{"formula": "YSc₃O₆ (yttrium scandium oxide)", "sg": "Ia3̄", "xc": "r2SCAN", "heat capacity per unit mass at 300 K [J g⁻¹ K⁻¹]": 0.612}
{"formula": "BaSrV₄N₈ (barium strontium vanadium nitride)", "sg": "P3̄1m", "case": "at T = 600 K", "xc": "r2SCAN", "median group velocity of heat-carrying phonons along the direction of lowest thermal conductivity [km s⁻¹]": 2.2, "median τph (heat carriers, lowest-κ direction) [ps]": 10}